Simulation summary

compound  space group  functional  result
BaSn3S6  P21/m  r2SCAN+rVV10  occupied S 3p band center relative to the valence band maximum -2.62 eV
KAgYBr5  C2/c, No. 15  r2SCAN+rVV10  occupied Br 4p band center relative to the valence band maximum -1.94 eV
KAgPuCl6  P-31c, No. 163  r2SCAN+U  occupied Pu 5f band center relative to the valence band maximum -2.37 eV; per-atom electron population of the occupied Cl(3p) states 5.4; occupied Cl 3p band center relative to the valence band maximum -2.36 eV
RbY2CuS4  Cmcm  r²SCAN  occupied S 3p band center relative to the valence band maximum -2.97 eV
LiBaPuBr6  P-31c, No. 163  r2SCAN+U  occupied Br 4p band center relative to the valence band maximum -1.97 eV
TiGeTe6  C2/m, No. 12  r2SCAN+rVV10  occupied Te 5s band center relative to the valence band maximum -11.21 eV; per-atom electron population of the occupied Te(5p) states 4.1; occupied Te 5p band center relative to the valence band maximum -2.89 eV
Rb2NaInI4  P2/m, No. 10  r2SCAN+rVV10  occupied I 5p band center relative to the valence band maximum -1.88 eV
Cs2RbPuBr6  P21/c, No. 14  r2SCAN+U  occupied Pu 5f band center relative to the valence band maximum -0.56 eV; per-atom electron population of the occupied Br(4p) states 5.5; occupied Br 4p band center relative to the valence band maximum -1.87 eV
Ba2PaSb3  C2/m, No. 12  r2SCAN+rVV10  occupied Sb 5s band center relative to the valence band maximum -7.93 eV; per-atom electron population of the occupied Sb(5p) states 4.1; occupied Sb 5p band center relative to the valence band maximum -1.11 eV
Cs2TlCrCl6  Fm-3m, No. 225  r2SCAN+U+rVV10  occupied Cr 3d band center relative to the valence band maximum -2.18 eV; per-atom electron population of the occupied Cl(3p) states 5.6; occupied Cl 3p band center relative to the valence band maximum -1.97 eV
CsUTe2Cl  P21/m, No. 11  r2SCAN+rVV10  occupied Te 5s band center relative to the valence band maximum -10.13 eV; per-atom electron population of the occupied Te(5p) states 4.5; occupied Te 5p band center relative to the valence band maximum -1.63 eV; per-atom electron population of the occupied Cl(3p) states 5.4; occupied Cl 3p band center relative to the valence band maximum -3.60 eV
NaAgPbCl4  Imma  r2SCAN+rVV10  occupied Cl 3p band center relative to the valence band maximum -2.34 eV
Rb2Y2Se3S  P3m1, No. 156  r2SCAN+rVV10  occupied S 3p band center relative to the valence band maximum -1.90 eV
Cs2K3NpS6  C2/m, No. 12  r2SCAN+rVV10  occupied Np 5f band center relative to the valence band maximum -1.17 eV; per-atom electron population of the occupied S(3p) states 4.7; occupied S 3p band center relative to the valence band maximum -1.37 eV
Rb2LiAlBi2  Ibam, No. 72  r2SCAN+rVV10  occupied Bi 6p band center relative to the valence band maximum -1.52 eV
CuAlIBr3  P1, No. 1  r2SCAN+rVV10  occupied Br 4p band center relative to the valence band maximum -3.38 eV
Ba4Ag4Si2Te9  Pbam, No. 55  r2SCAN+rVV10  occupied Te 5s band center relative to the valence band maximum -11.11 eV; per-atom electron population of the occupied Te(5p) states 4.9; occupied Te 5p band center relative to the valence band maximum -2.53 eV
WSe6AtCl6  P-1, No. 2  r2SCAN+rVV10  occupied Cl 3p band center relative to the valence band maximum -3.53 eV
BaAuScS3  P21/m, No. 11  r²SCAN  occupied S 3p band center relative to the valence band maximum -3.18 eV
PTeS3  P21/c  r2SCAN+rVV10  occupied S 3p band center relative to the valence band maximum -3.39 eV
CsCeZnS3  Cmcm, No. 63  r2SCAN+rVV10  occupied Zn 3d band center relative to the valence band maximum -7.87 eV; per-atom electron population of the occupied S(3p) states 4.9; occupied S 3p band center relative to the valence band maximum -3.34 eV
CaAgIn2Br5  Cmc21, No. 36  r2SCAN+rVV10  occupied Br 4p band center relative to the valence band maximum -2.98 eV
Rb2CeCuCl8  P-1  r2SCAN+U+rVV10  occupied Cu 3d band center relative to the valence band maximum -3.19 eV; per-atom electron population of the occupied Cl(3p) states 5.5; occupied Cl 3p band center relative to the valence band maximum -1.42 eV
Cs2UI4Br2  P-1, No. 2  r2SCAN+U  occupied I 5p band center relative to the valence band maximum -1.23 eV; per-atom electron population of the occupied Br(4p) states 5.3; occupied Br 4p band center relative to the valence band maximum -2.01 eV